{"formula": "orthorhombic rubidium telluride (Rb₃Te)", "sg": "No. 62", "case": "(121) slab", "xc": "DFT-r2SCAN", "WF [eV]": 1.93}
{"formula": "monoclinic iron nickel silicide (FeNiSi₂)", "sg": "No. 4", "case": "(101̄) slab", "xc": "DFT-r2SCAN", "WF [eV]": 5.02}
{"formula": "tetragonal hafnium rhenium boride (Hf₂ReB₂)", "sg": "No. 127", "case": "(201) slab", "xc": "DFT-PBEsol", "WF [eV]": 4.34}
{"formula": "hexagonal Ru-Ir compound RuIr₂", "sg": "No. 194", "case": "(101̄0) slab", "xc": "r2SCAN+rVV10", "WF [eV]": 5.29}
{"formula": "cubic Y-Mn-Cu compound YMnCu₄", "sg": "No. 216", "case": "(100) slab", "xc": "DFT-r2SCAN", "WF [eV]": 4.07}
{"formula": "Sc4Rh3Ir", "sg": "P4/mmm", "case": "(112) surface", "xc": "DFT-r2SCAN", "WF [eV]": 4.05}
{"formula": "Mn2NiBe", "sg": "P4/nmm", "case": "(102) surface", "xc": "DFT-r2SCAN", "WF [eV]": 4.07}
{"formula": "orthorhombic chromium aluminum boride (Cr₄AlB₄)", "sg": "No. 71", "case": "(010) slab", "xc": "DFT-r2SCAN", "WF [eV]": 4.08}
{"formula": "TbNiSi2", "sg": "Cmcm", "case": "(131) surface, no spin", "xc": "DFT-r2SCAN", "WF [eV]": 4.04}
{"formula": "Ba3Pd2Cu2", "sg": "R-3m", "case": "(0001) surface", "xc": "r2SCAN+rVV10", "WF [eV]": 2.66}
{"formula": "alpha-diplatinum silicide", "case": "(001) slab", "experimental value": "Pt2Si (I4/mmm): work function 5.6 eV (approximate mid-value of reported values)", "xc": "DFT-r2SCAN", "WF [eV]": 5.07}
{"formula": "rhombohedral osmium hydride (Os₃H)", "sg": "No. 167", "case": "(0001) slab", "xc": "DFT-r2SCAN", "WF [eV]": 5.11}
{"formula": "TmGeO", "sg": "P63mc", "case": "(10-10) surface", "xc": "DFT-r2SCAN", "WF [eV]": 3.88}
{"formula": "PtZn4", "sg": "P213", "case": "(201) surface", "xc": "DFT-r2SCAN", "WF [eV]": 4.52}
{"formula": "WPt", "sg": "Pmma", "case": "(001) surface", "xc": "DFT-r2SCAN", "WF [eV]": 5.19}
{"formula": "tetragonal Hf-Ti-Pt-Zn compound HfTiPt₄Zn₂", "sg": "No. 123", "case": "(111) slab", "xc": "DFT-PBEsol", "WF [eV]": 4.37}
{"formula": "orthorhombic Rh-Bi compound RhBi₃", "sg": "No. 62", "case": "(101) slab", "xc": "r2SCAN+rVV10", "WF [eV]": 3.88}
{"formula": "tetragonal Li-Mg-Ga compound Li₂MgGa", "sg": "No. 129", "case": "(001) slab", "xc": "DFT-r2SCAN", "WF [eV]": 2.74}
{"formula": "trigonal Nd₃ON₂", "sg": "No. 164", "case": "(011̄3) slab", "xc": "DFT-r2SCAN", "WF [eV]": 2.20}
{"formula": "tetragonal dihafnium nitride", "sg": "No. 136", "case": "(101) slab", "xc": "DFT-r2SCAN", "WF [eV]": 3.29}
{"formula": "hexagonal scandium tungsten boride (Sc₂WB₆)", "sg": "No. 191", "case": "(101̄0) slab", "xc": "DFT-r2SCAN", "WF [eV]": 3.96}
{"formula": "monoclinic magnesium zirconium nitride (MgZr₂N₃)", "sg": "No. 12", "case": "(131) slab", "xc": "DFT-r2SCAN", "WF [eV]": 2.26}
{"formula": "tetragonal Sr-Cu-Ga compound SrCu₂Ga₈", "sg": "No. 139", "case": "(100) slab", "xc": "DFT-r2SCAN", "WF [eV]": 4.13}
{"formula": "orthorhombic Nb-W compound NbW₃", "sg": "No. 71", "case": "(015) slab", "xc": "DFT-r2SCAN", "WF [eV]": 4.08}
{"formula": "trigonal copper ditelluride", "sg": "No. 164", "case": "(101̄0) slab", "xc": "r2SCAN+rVV10", "WF [eV]": 4.56}
{"formula": "tetragonal Li-Ag-Au compound LiAg₆Au", "sg": "No. 123", "case": "(113) slab", "xc": "DFT-r2SCAN", "WF [eV]": 4.14}
{"formula": "rhombohedral Po₂Te₃", "sg": "No. 166", "case": "(011̄8) slab", "xc": "r2SCAN+rVV10", "WF [eV]": 4.59}
{"formula": "orthorhombic Sc-Zr compound Sc₂Zr", "sg": "No. 63", "case": "(001) slab", "xc": "DFT-r2SCAN", "WF [eV]": 3.81}
{"formula": "cubic titanium iron ruthenium silicide (TiFeRuSi)", "sg": "No. 216", "case": "(110) slab, no spin", "xc": "DFT-r2SCAN", "WF [eV]": 4.37}
{"formula": "tetragonal Ir-Al compound Ir₂Al₃", "sg": "No. 139", "case": "(110) slab", "xc": "DFT-r2SCAN", "WF [eV]": 4.85}
{"formula": "hexagonal Li-Ga compound LiGa₂", "sg": "No. 194", "case": "(101̄3) slab", "xc": "DFT-r2SCAN", "WF [eV]": 3.81}
{"formula": "cubic Zr-Ag compound Zr₃Ag", "sg": "No. 221", "case": "(111) slab", "xc": "r2SCAN+rVV10", "WF [eV]": 3.98}